Calculated properties

InGaZnO₄ with an amorphous structure, O atom (bonded to 2 In and 2 Ga; 3.09 Å from the defect) at an O vacancy (charge 0; the missing O was bonded to 1 Ga and 3 Zn; nearest metals Ga at 1.5 Å, Zn at 1.5 Å, Zn at 2.6 Å, Zn at 2.7 Å and Ga at 3.6 Å) by r²SCAN (remark: such values missed their lab check; a learned potential made the glass; the sign means little, as η is near 1) => oxygen-17 quadrupolar coupling C_Q 1.92 MHz, electric field gradient asymmetry parameter 0.97